Simulation summary

formula  symmetry  system  theory  remark  result
unsupported 6-cation-layer Hf<sub>0.5</sub>Zr<sub>0.5</sub>O<sub>2</sub> (100) slab cleaved from the monoclinic P21/c phase  -  Hf and Zr in alternate planes, with 2 × (O replaced by NH) on each face per 27 Å² cell  r²SCAN+rVV10  not checked against measurements  ⟨d<sub>bond</sub>⟩ in cation layer 1 from the surface (both faces averaged) 2.119 Å; ⟨d<sub>bond</sub>⟩ in cation layer 2 from the surface (both faces averaged) 2.140 Å; ⟨d<sub>bond</sub>⟩ in cation layer 3 from the surface (both faces averaged) 2.136 Å
anatase cell of 12 TiO<sub>2</sub> units in which aluminum replaces 4 of the titanium atoms and 2 oxygen atoms are missing  -  one quasi-random cell, stress-free, space group P1, the ideal anatase cell's axes a ≤ b, single domain at 0 K and fixed strain  DFT-PBEsol  the same calculation in r2SCAN+rVV10 missed its lab check  effective dielectric constant along the b axis over a ±1 MV/cm field range 16.6; induced polarisation along the b axis at 1 MV/cm, in the stiffer sense 1.38 μC cm⁻²; volumetric capacitive energy density at 1 MV cm⁻¹ along b, for the field sign giving the smaller induced polarization 0.68 J/cm³; P(1 MV/cm) − P(0) along the softer sense of b 1.39 μC cm⁻²; stored energy density U under an electric field of 1 MV/cm in the more polarizable sense along b 0.70 J/cm³
ZnInGaO<sub>4</sub>  #160  Li incorporated on the Ga sublattice (LiGa), in the growth that favours it most, with chemical potentials relative to the elements of -2.91 eV for Li and -3.76 eV for Ga  r²SCAN with HSE06 band edges + a polaron self-interaction correction  not checked against measurements  E<sub>f</sub>(q = -1, E<sub>F</sub> = E<sub>VBM</sub>) 3.98 eV; formation energy (E<sub>F</sub> = E<sub>g</sub>/2) 2.47 eV
amorphous In-Ga-Zn oxide (In:Ga:Zn = 3:1:1)  -  O atom (bonded to 3 In and 1 Zn; 2.92 Å from the defect) at an O vacancy holding one H (charge +1; as H on metal; the missing O was bonded to 2 In and 1 Zn; nearest metals In at 1.8 Å, Zn at 1.9 Å, In at 2.1 Å, In at 3.3 Å and Zn at 3.4 Å)  HSE06 on r²SCAN geometries  such values missed their lab check; a learned potential made the glass; includes a lasting rearrangement of the glass  ¹⁷O quadrupolar coupling constant C_Q -2.38 MHz
bare Mo(110) slab  -  C atom (bonded to O and 2 C, and to Mo of the surface; C-O 1.41 Å, C-C 1.47 to 1.51 Å, C-surface Mo 2.22 Å) of intact adsorbed hexafluoroacetylacetone (enol), coverage 0.89 per nm²  PBEsol ΔSCF on r²SCAN+rVV10 geometries  not checked against measurements  core-level C 1s binding-energy shift (relative to C bonded to O and 2 C in gaseous Hhfac, 1.23, 1.43 and 1.54 Å from its heavy neighbours, after adding the adsorbate-free surface's work function) -4.04 eV
delafossite CoPtO<sub>2</sub>  -  r2SCAN structure  DFT-r2SCAN  -  product of bulk resistivity and electron mean free path for current along a, with constant mean free path 14.7 ×10⁻¹⁶ Ω m²; ρλ along the c axis at constant λ 34800 ×10⁻¹⁶ Ω m²; resistivity-mean free path product ρλ in the constant-λ approximation (from the orientationally averaged conductivity) 22.1 ×10⁻¹⁶ Ω m²
amorphous SiO_x (x = 1.75) in a supercell of composition Si<sub>40</sub>O<sub>70</sub>  -  reaction Si-O + NH3 → Si-NH2 + H-O of one molecule with one Si-O bond, at one 1.63 Å bond picked for a low transition state, with the attacked Si bonded to 4 O, and the leaving O to 2 Si at an angle of 137° to the bond, at the transition state  r²SCAN+rVV10  the glass is a bond-switching model  magnitude of the imaginary frequency with all other glass atoms fixed 724 cm⁻¹; distance between the attacked Si and the leaving O 2.29 Å; internuclear distance r between the attacked silicon and the nitrogen of the attacking molecule 1.80 Å; N(molecule)–H(transferred) distance 1.23 Å; r(leaving O···transferred H) 1.25 Å
wurtzite Zn<sub>0.67</sub>Mg<sub>0.33</sub>O:La with 8.33% cation-site substitution and 4.17% of cation sites vacant for charge compensation  -  stress-free, one quasi-random Zn26Mg16La4O48 cell, single domain  DFT (LDA)  not checked against measurements  second-order elastic constant C11 171 GPa; second-order elastic constant C12 104 GPa; second-order elastic constant C13 98 GPa; second-order elastic constant C33 173 GPa; second-order elastic constant C44 36 GPa
(0001) surface of α-quartz (SiO<sub>2</sub>) with 9.7 geminal silanol groups per nm²  -  N atom (in a molecule with no bond to the surface; bonded to 2 H and 2 C; donating 2 H bonds to O) of intact adsorbed HNMe2, coverage 0.70 per nm²  r²SCAN+rVV10  -  N-H bond length (min) 1.03 Å; longest N–H bond length 1.18 Å; length of the N–C bond 1.47 Å; shortest donated H···O hydrogen-bond length 1.31 Å; Δz above the uppermost heavy atom of the adsorbate-free surface 1.8 Å
an isolated pair of neutral Br and Ag atoms  -  lowest electronic state found, relative to the separate atoms  scalar-relativistic r²SCAN  not checked against measurements  energy relative to the separated atoms at R = 2.2 Å -2.733 eV
amorphous phase of In-Ga-Zn-O with 1:1:4 cation stoichiometry  -  Zn atom (bonded to 3 O and 1 H; to 4 O without the defect; 1.73 Å from the defect) at an O vacancy holding two H (charge 0; as two H on metals; the missing O was bonded to 1 Ga and 2 Zn; nearest metals Zn at 1.8 Å, Zn at 1.9 Å, Ga at 2.4 Å, Zn at 3.3 Å and Ga at 3.3 Å)  DFT-r2SCAN  not checked against measurements; a learned potential made the glass; with the core hole its sign may differ  ΔE<sub>B</sub>(Zn 1s, initial state) with respect to the pristine-film Zn average 1.06 eV; initial-state zinc 1s core-electron binding energy minus that of the same atom without the defect 0.85 eV
free-standing (11-20)-cut membrane of corundum-structured Al<sub>2</sub>O<sub>3</sub> (R-3c) comprising 6 cationic layers  -  indexed on a 4.8 × 4.8 × 13.0 Å cell, with 1 NH3 taken up on each face per 36 Å² cell  one-shot HSE06 on r²SCAN+rVV10 orbitals and geometries  this method missed its lab check; sensitive to the arrangement of H; the k-mesh can miss a band edge  average bulk-referenced IP of the two surfaces 7.51 eV
the gas-phase dissociative ionization e⁻ + AuCl2 → AuCl⁺ + Cl + 2 e⁻  -  -  ωB97M-V//ωB97X-D3(BJ)  not checked against measurements  thermochemical onset at 0 K 12.63 eV
surface-hydroxylated m-HfO<sub>2</sub>(-111) (2.3 OH_t and 2.3 OH_br per nm²)  -  Si atom (in Cl5Si2; bonded to 3 Cl and Si) of the adsorbed product of the step O-H* + Si2Cl6 → O-Si(SiCl3)Cl2* + HCl (SiCl3 = trichlorosilyl), coverage 0.76 per nm²  r²SCAN ΔSCF on r²SCAN+rVV10 geometries  its lab check passed, but had no case like this; the product may have lower forms  Si 2p3/2 XPS binding energy referred to the vacuum level of the surface before adsorption and calibrated to a single measured peak 106.78 eV
trigonal YOF  -  H incorporated on the F sublattice (HF)  DD-RSH-CAM  -  H–Y nearest-neighbour bond length for charge -2 2.31 Å; displacement of H from the lattice site in charge state -2 0.04 Å
hydroxylated m-ZrO<sub>2</sub>(-111) at a bridging OH coverage of 4.5 nm⁻²  -  O atom (in C4H10O3P; bonded to H and P, and to Zr of the surface; donating an H bond to O) of reacted BuPO3H2 (split into C4H10O3P (on Zr) and H (on O)), coverage 0.75 per nm²  PBEsol ΔSCF on r²SCAN+rVV10 geometries  its lab check passed, but had no case like this; other products may be lower  O 1s XPS binding energy referred to the vacuum level of the surface before adsorption and calibrated to a single measured peak 537.51 eV; O 1s BE shift from the substrate signal 2.68 eV